DFT results

1. WRu3Al2(101) surface (P4/mmm), 11.4 Å thin film: r²SCAN+SOC density of states within about 0.2 eV of the Fermi level 0.584 states/eV per atom
2. Fr2RbSb (P6_3/mmc): DFT (r2SCAN) formation energy -0.49 eV/atom
3. AuAsTe(010) surface (Cm), 6.0 Å thin film: HSE03+SOC electron affinity 4.89 eV
4. ZnP2 (Pna21): PBEsol+D3(BJ) (remark: without LO-TO splitting) highest zone-center phonon 482 cm-1
5. TaPt4 (I4/m): PET-MAD-S 1.6 (machine-learned potential) elastic constant C44 115.1 GPa, Poisson's ratio (Hill average) 0.315, longitudinal speed of sound in a polycrystal 4.018 km/s, transverse speed of sound in a polycrystal 2.089 km/s, elastic Debye temperature 278.2 K
6. Ni8CuAu2 (C2/m): PET-OMat-S (machine-learned potential) formation energy 0.06 eV/atom
7. TaTe4I (P-1): HSE06+D3 calculated band gap 0.74 eV
8. cotunnite (lead(II) chloride), Ga(Pb) defect, 1/8 substitution: DD-r²SCANH (remark: doubtful) calculated widest gap near the Fermi level 2.671 eV [experimental value: undoped PbCl2 (orthorhombic, Pnma): band gap 4.86 eV (5 K, from n=1 and n=2 excitons, assumed hydrogenic, exciton series)]